DFT results

Compound; Method; Remark; Gibbs free energy change on adsorption (harmonic) at 200 °C and 10 Pa [eV]; Gibbs free energy change on adsorption (harmonic) at 300 °C and 10 Pa [eV]; Gibbs free energy change on adsorption (harmonic) at 400 °C and 10 Pa [eV]
CH3NCH2 adsorbed on the Hf/N-terminated HfN(100) surface; optB88-vdW//rev-vdW-DF2; "the same calculation in rev-vdW-DF2 missed its lab check on binding energies; the program warned about an electronic state"; -0.90; -0.64; -0.39